DFT results

Task: estimate the r²SCAN with spin–orbit coupling result for conduction electrons in orthorhombic BaCaMgP2 (Cmc21).
Answer: S at carrier concentration 1e+18 cm⁻³ and T = 900 K -561 uV/K, S at carrier concentration 1e+19 cm⁻³ and T = 900 K -371 uV/K, S at carrier concentration 1e+20 cm⁻³ and T = 900 K -194 uV/K and S at carrier concentration 1e+21 cm⁻³ and T = 900 K -92 uV/K

Task: estimate the r²SCAN with spin–orbit coupling result for conduction electrons in monoclinic InAl2As3 (Cc).
Answer: S at carrier concentration 1e+18 cm⁻³ and T = 900 K -628 uV/K, S at carrier concentration 1e+19 cm⁻³ and T = 900 K -432 uV/K, S at carrier concentration 1e+20 cm⁻³ and T = 900 K -250 uV/K and S at carrier concentration 1e+21 cm⁻³ and T = 900 K -114 uV/K

Task: estimate the r²SCAN with spin–orbit coupling result for conduction electrons in orthorhombic BaYAgTeSe2 (Cmcm).
Answer: S at carrier concentration 1e+18 cm⁻³ and T = 900 K -618 uV/K, S at carrier concentration 1e+19 cm⁻³ and T = 900 K -425 uV/K, S at carrier concentration 1e+20 cm⁻³ and T = 900 K -233 uV/K and S at carrier concentration 1e+21 cm⁻³ and T = 900 K -79 uV/K

Q: What does r²SCAN with spin–orbit coupling give for electrons in HgCdO2 (C2/m) (remark: The undoped crystal's own electrons and holes change the coefficient by 10 μV/K or more up to 10¹⁸ per cm³ at 900 K, and the second set's often at heavier doping and lower temperature too. Those values hang on the gap, and on giving electrons and holes the same relaxation time. r2SCAN usually makes a gap too narrow. HSE06 gives these bands a gap of 1.97 eV)?
A: The S at carrier concentration 1e+18 cm⁻³ and T = 900 K is -464 uV/K, the S at carrier concentration 1e+19 cm⁻³ and T = 900 K is -324 uV/K and the S at carrier concentration 1e+20 cm⁻³ and T = 900 K is -145 uV/K.

Q: What does HSE06 with spin–orbit coupling give for conduction electrons in monoclinic CaNb2O3(PO4)2 (C2/c)?
A: The S at carrier concentration 1e+18 cm⁻³ and T = 900 K is -778 uV/K, the S at carrier concentration 1e+19 cm⁻³ and T = 900 K is -579 uV/K, the S at carrier concentration 1e+20 cm⁻³ and T = 900 K is -381 uV/K and the S at carrier concentration 1e+21 cm⁻³ and T = 900 K is -186 uV/K.

Q: What does HSE06 with spin–orbit coupling give for holes in Na2OsO4 (P-62m)?
A: The S at carrier concentration 1e+18 cm⁻³ and T = 900 K is 824 uV/K, the S at carrier concentration 1e+19 cm⁻³ and T = 900 K is 626 uV/K, the S at carrier concentration 1e+20 cm⁻³ and T = 900 K is 427 uV/K and the S at carrier concentration 1e+21 cm⁻³ and T = 900 K is 230 uV/K.

Q: What does r²SCAN with spin–orbit coupling give for conduction electrons in monoclinic Ba2TaN3 (C2/c)?
A: The S at carrier concentration 1e+18 cm⁻³ and T = 900 K is -664 uV/K, the S at carrier concentration 1e+19 cm⁻³ and T = 900 K is -466 uV/K, the S at carrier concentration 1e+20 cm⁻³ and T = 900 K is -272 uV/K and the S at carrier concentration 1e+21 cm⁻³ and T = 900 K is -118 uV/K.

Q: What does r²SCAN with spin–orbit coupling give for holes in rhombohedral Rb3(CO3)F (R-3c) (remark: The holes are so heavy that they may hop rather than move in bands, which the calculation assumes)?
A: The S at carrier concentration 1e+18 cm⁻³ and T = 900 K is 787 uV/K, the S at carrier concentration 1e+19 cm⁻³ and T = 900 K is 589 uV/K, the S at carrier concentration 1e+20 cm⁻³ and T = 900 K is 390 uV/K and the S at carrier concentration 1e+21 cm⁻³ and T = 900 K is 186 uV/K.

Q: What does HSE06 with spin–orbit coupling give for conduction electrons in hexagonal WSe2 (P63mc)?
A: The S at carrier concentration 1e+18 cm⁻³ and T = 900 K is -728 uV/K, the S at carrier concentration 1e+19 cm⁻³ and T = 900 K is -531 uV/K, the S at carrier concentration 1e+20 cm⁻³ and T = 900 K is -336 uV/K and the S at carrier concentration 1e+21 cm⁻³ and T = 900 K is -165 uV/K.

Task: estimate the HSE06 with spin–orbit coupling result for electrons in YInWO6 (P42nm).
Answer: S at carrier concentration 1e+18 cm⁻³ and T = 900 K -760 uV/K, S at carrier concentration 1e+19 cm⁻³ and T = 900 K -562 uV/K, S at carrier concentration 1e+20 cm⁻³ and T = 900 K -363 uV/K and S at carrier concentration 1e+21 cm⁻³ and T = 900 K -165 uV/K

Q: What does HSE06 with spin–orbit coupling give for electrons in Ba3(PO4)2 (R-3m)?
A: The S at carrier concentration 1e+18 cm⁻³ and T = 900 K is -746 uV/K, the S at carrier concentration 1e+19 cm⁻³ and T = 900 K is -547 uV/K, the S at carrier concentration 1e+20 cm⁻³ and T = 900 K is -350 uV/K and the S at carrier concentration 1e+21 cm⁻³ and T = 900 K is -162 uV/K.

Task: estimate the HSE06 with spin–orbit coupling result for electrons in Cd2OS (Cm).
Answer: S at carrier concentration 1e+18 cm⁻³ and T = 900 K -404 uV/K, S at carrier concentration 1e+19 cm⁻³ and T = 900 K -216 uV/K and S at carrier concentration 1e+20 cm⁻³ and T = 900 K -77 uV/K

Q: What does HSE06 with spin–orbit coupling give for holes in tetragonal SrAg2V4O12 (P4/nbm) (remark: The holes are so heavy that they may hop rather than move in bands, which the calculation assumes)?
A: The S at carrier concentration 1e+18 cm⁻³ and T = 900 K is 803 uV/K, the S at carrier concentration 1e+19 cm⁻³ and T = 900 K is 605 uV/K, the S at carrier concentration 1e+20 cm⁻³ and T = 900 K is 406 uV/K and the S at carrier concentration 1e+21 cm⁻³ and T = 900 K is 205 uV/K.

Task: estimate the HSE06 with spin–orbit coupling result for holes in β-BaZr(PO4)2 (remark: The holes are so heavy that they may hop rather than move in bands, which the calculation assumes).
Answer: S at carrier concentration 1e+18 cm⁻³ and T = 900 K 894 uV/K, S at carrier concentration 1e+19 cm⁻³ and T = 900 K 696 uV/K, S at carrier concentration 1e+20 cm⁻³ and T = 900 K 497 uV/K and S at carrier concentration 1e+21 cm⁻³ and T = 900 K 299 uV/K

Task: estimate the HSE06 result for holes in half-Heusler HoPtSb.
Answer: S at carrier concentration 1e+18 cm⁻³ and T = 900 K 401 uV/K, S at carrier concentration 1e+19 cm⁻³ and T = 900 K 386 uV/K, S at carrier concentration 1e+20 cm⁻³ and T = 900 K 201 uV/K and S at carrier concentration 1e+21 cm⁻³ and T = 900 K 69 uV/K

Task: estimate the HSE06 with spin–orbit coupling result for conduction electrons in triclinic Y3CuO6 (P-1).
Answer: S at carrier concentration 1e+18 cm⁻³ and T = 900 K -747 uV/K, S at carrier concentration 1e+19 cm⁻³ and T = 900 K -548 uV/K, S at carrier concentration 1e+20 cm⁻³ and T = 900 K -350 uV/K and S at carrier concentration 1e+21 cm⁻³ and T = 900 K -155 uV/K

Task: estimate the HSE06 with spin–orbit coupling result for holes in orthorhombic Y3NbO7 (C2221).
Answer: S at carrier concentration 1e+18 cm⁻³ and T = 900 K 756 uV/K, S at carrier concentration 1e+19 cm⁻³ and T = 900 K 558 uV/K, S at carrier concentration 1e+20 cm⁻³ and T = 900 K 361 uV/K and S at carrier concentration 1e+21 cm⁻³ and T = 900 K 179 uV/K

Task: estimate the r²SCAN with spin–orbit coupling result for holes in CsNdO2 (P63/mmc).
Answer: S at carrier concentration 1e+18 cm⁻³ and T = 900 K 899 uV/K, S at carrier concentration 1e+19 cm⁻³ and T = 900 K 701 uV/K, S at carrier concentration 1e+20 cm⁻³ and T = 900 K 503 uV/K and S at carrier concentration 1e+21 cm⁻³ and T = 900 K 307 uV/K

Task: estimate the r²SCAN with spin–orbit coupling result for conduction electrons in rhombohedral SnGe4Te4Se (R3m) (remark: The undoped crystal's own electrons and holes change the coefficient by 10 μV/K or more up to 10¹⁸ per cm³ at 600 K and up to 10¹⁹ at 900 K, and the second set's often at heavier doping and lower temperature too. Those values hang on the gap, and on giving electrons and holes the same relaxation time. r2SCAN usually makes a gap too narrow. HSE06 gives these bands a gap of 0.61 eV).
Answer: S at carrier concentration 1e+18 cm⁻³ and T = 900 K -43 uV/K, S at carrier concentration 1e+19 cm⁻³ and T = 900 K -275 uV/K, S at carrier concentration 1e+20 cm⁻³ and T = 900 K -270 uV/K and S at carrier concentration 1e+21 cm⁻³ and T = 900 K -139 uV/K

Task: estimate the r²SCAN with spin–orbit coupling result for conduction electrons in orthorhombic Y2CuInS4 (Cmcm) (remark: The undoped crystal's own electrons and holes change the coefficient by 10 μV/K or more up to 10¹⁸ per cm³ at 900 K, and the second set's often at heavier doping and lower temperature too. Those values hang on the gap, and on giving electrons and holes the same relaxation time. r2SCAN usually makes a gap too narrow. HSE06 gives these bands a gap of 1.35 eV).
Answer: S at carrier concentration 1e+18 cm⁻³ and T = 900 K -440 uV/K, S at carrier concentration 1e+19 cm⁻³ and T = 900 K -443 uV/K, S at carrier concentration 1e+20 cm⁻³ and T = 900 K -252 uV/K and S at carrier concentration 1e+21 cm⁻³ and T = 900 K -76 uV/K

Q: What does HSE06 with spin–orbit coupling give for holes in orthorhombic Sr3SnSe4 (Pmm2)?
A: The S at carrier concentration 1e+18 cm⁻³ and T = 900 K is 528 uV/K, the S at carrier concentration 1e+19 cm⁻³ and T = 900 K is 342 uV/K and the S at carrier concentration 1e+20 cm⁻³ and T = 900 K is 162 uV/K.

Q: What does r²SCAN with spin–orbit coupling give for holes in BaAs2 (Pc) (remark: The undoped crystal's own electrons and holes change the coefficient by 10 μV/K or more up to 10¹⁹ per cm³ at 600 K and up to 10²⁰ at 900 K, and the second set's often at heavier doping and lower temperature too. Those values, of which some even have their sign reversed, hang on the gap, and on giving electrons and holes the same relaxation time. r2SCAN usually makes a gap too narrow. HSE06 gives these bands a gap of 0.82 eV)?
A: The S at carrier concentration 1e+18 cm⁻³ and T = 900 K is -121 uV/K, the S at carrier concentration 1e+19 cm⁻³ and T = 900 K is 27 uV/K, the S at carrier concentration 1e+20 cm⁻³ and T = 900 K is 340 uV/K and the S at carrier concentration 1e+21 cm⁻³ and T = 900 K is 171 uV/K.

Task: estimate the r²SCAN with spin–orbit coupling result for conduction electrons in trigonal MgZnSeS (P3m1).
Answer: S at carrier concentration 1e+18 cm⁻³ and T = 900 K -423 uV/K, S at carrier concentration 1e+19 cm⁻³ and T = 900 K -232 uV/K and S at carrier concentration 1e+20 cm⁻³ and T = 900 K -84 uV/K

Task: estimate the HSE06 with spin–orbit coupling result for electrons in BaTiV2O8 (C2/m).
Answer: S at carrier concentration 1e+18 cm⁻³ and T = 900 K -672 uV/K, S at carrier concentration 1e+19 cm⁻³ and T = 900 K -474 uV/K, S at carrier concentration 1e+20 cm⁻³ and T = 900 K -277 uV/K and S at carrier concentration 1e+21 cm⁻³ and T = 900 K -96 uV/K

Task: estimate the r²SCAN with spin–orbit coupling result for holes in LiBeSb (P63mc) (remark: The undoped crystal's own electrons and holes change the coefficient by 10 μV/K or more up to 10¹⁸ per cm³ at 900 K, and the second set's often at heavier doping and lower temperature too. Those values hang on the gap, and on giving electrons and holes the same relaxation time. r2SCAN usually makes a gap too narrow. HSE06 gives these bands a gap of 1.12 eV).
Answer: S at carrier concentration 1e+18 cm⁻³ and T = 900 K 473 uV/K, S at carrier concentration 1e+19 cm⁻³ and T = 900 K 345 uV/K and S at carrier concentration 1e+20 cm⁻³ and T = 900 K 170 uV/K

Q: What does HSE06 with spin–orbit coupling give for holes in orthorhombic InNbO4 (Pnc2)?
A: The S at carrier concentration 1e+18 cm⁻³ and T = 900 K is 814 uV/K, the S at carrier concentration 1e+19 cm⁻³ and T = 900 K is 616 uV/K, the S at carrier concentration 1e+20 cm⁻³ and T = 900 K is 418 uV/K and the S at carrier concentration 1e+21 cm⁻³ and T = 900 K is 226 uV/K.

Task: estimate the HSE06 with spin–orbit coupling result for conduction electrons in tetragonal CuMg2GaS4 (I-42m).
Answer: S at carrier concentration 1e+18 cm⁻³ and T = 900 K -461 uV/K, S at carrier concentration 1e+19 cm⁻³ and T = 900 K -268 uV/K and S at carrier concentration 1e+20 cm⁻³ and T = 900 K -113 uV/K

Task: estimate the r²SCAN with spin–orbit coupling result for conduction electrons in monoclinic Cu2HgGeTe2Se2 (C2) (remark: The undoped crystal's own electrons and holes change the coefficient by 10 μV/K or more up to 10¹⁹ per cm³ at 300 K, up to 10¹⁹ at 600 K and up to 10²⁰ at 900 K, and the second set's often at heavier doping and lower temperature too. Those values hang on the overlap, and on giving electrons and holes the same relaxation time. r2SCAN can close a real gap. HSE06 gives these bands a gap of 0.34 eV).
Answer: S at carrier concentration 1e+18 cm⁻³ and T = 900 K -63 uV/K, S at carrier concentration 1e+19 cm⁻³ and T = 900 K -74 uV/K and S at carrier concentration 1e+20 cm⁻³ and T = 900 K -113 uV/K

Task: estimate the r²SCAN with spin–orbit coupling result for conduction electrons in trigonal CaAlSiH (P3m1) (remark: The undoped crystal's own electrons and holes change the coefficient by 10 μV/K or more up to 10¹⁸ per cm³ at 600 K and up to 10¹⁹ at 900 K, and the second set's often at heavier doping and lower temperature too. Those values hang on the gap, and on giving electrons and holes the same relaxation time. r2SCAN usually makes a gap too narrow. HSE06 gives these bands a gap of 0.89 eV).
Answer: S at carrier concentration 1e+18 cm⁻³ and T = 900 K -286 uV/K, S at carrier concentration 1e+19 cm⁻³ and T = 900 K -445 uV/K, S at carrier concentration 1e+20 cm⁻³ and T = 900 K -270 uV/K and S at carrier concentration 1e+21 cm⁻³ and T = 900 K -99 uV/K

Task: estimate the HSE06 with spin–orbit coupling result for electrons in Na2Mg(SeO4)2·2H2O (P-1).
Answer: S at carrier concentration 1e+18 cm⁻³ and T = 900 K -554 uV/K, S at carrier concentration 1e+19 cm⁻³ and T = 900 K -357 uV/K and S at carrier concentration 1e+20 cm⁻³ and T = 900 K -172 uV/K

Q: What does r²SCAN with spin–orbit coupling give for electrons in ilmenite CdTiO3 (R-3)?
A: The S at carrier concentration 1e+18 cm⁻³ and T = 900 K is -810 uV/K, the S at carrier concentration 1e+19 cm⁻³ and T = 900 K is -612 uV/K, the S at carrier concentration 1e+20 cm⁻³ and T = 900 K is -413 uV/K and the S at carrier concentration 1e+21 cm⁻³ and T = 900 K is -213 uV/K.

Q: What does r²SCAN with spin–orbit coupling give for holes in tetragonal BeGeSb2 (I-42d) (remark: The undoped crystal's own electrons and holes change the coefficient by 10 μV/K or more up to 10¹⁹ per cm³ at 300 K, up to 10¹⁹ at 600 K and up to 10²⁰ at 900 K, and the second set's often at heavier doping and lower temperature too. Those values hang on the gap, and on giving electrons and holes the same relaxation time. r2SCAN usually makes a gap too narrow. HSE06 gives these bands a gap of 0.36 eV)?
A: The S at carrier concentration 1e+18 cm⁻³ and T = 900 K is 26 uV/K, the S at carrier concentration 1e+19 cm⁻³ and T = 900 K is 51 uV/K and the S at carrier concentration 1e+20 cm⁻³ and T = 900 K is 143 uV/K.